Computed values

## HfO₄Ti (Pmc2₁), (100) plane strained biaxially by -0.75%
DFT-PBEsol results
calculated bandgap: 2.8 eV
experiment: HfO4Ti (orthorhombic, Pbcn): optical gap = 3.42 eV (nanostructure, nanocrystalline sputtered film, allowed indirect transition, optical transmission)

## GaInN₂ (P3m1), uniaxial strain ε = +0.75% along [1-100]
GFN1-xTB (tight binding) results
average volume per atom: 15 Å³/atom